DFT results

Compound & System & Theory & Remark & Work function of the uncoated surface [eV] \\
\hline
bare Ir(111) & ordered monolayer of the carboxylic acid C12H25NO2 (R-COOH → RCOO* + ½ H2, R = 11-aminoundecyl), 4.49 molecules per nm², 2 per cell & optB88-vdW on rev-vdW-DF2 geometries & not checked against measurements; noisy by about 0.05 eV & 5.77 \\
Ta(110) (clean surface) & ordered monolayer of the alkyne C8H6 (R-C≡CH → RCC* + ½ H2, R = phenyl), molecular coverage 5.21 nm⁻², 2 per periodic cell & optB88-vdW on rev-vdW-DF2 geometries & not checked against measurements; noisy by about 0.05 eV & 4.99 \\